First-principles data

[CoCl(H2O)5]+ in aqueous media, octahedral structure, 2S + 1 = 4 by B3LYP-D4/C-PCM with no outer waters => bond distance R(Co–Cl) 2.375 Å, minimum Co–O(H2O) bond distance 2.139 Å, Co–H2O bond length (max) 2.157 Å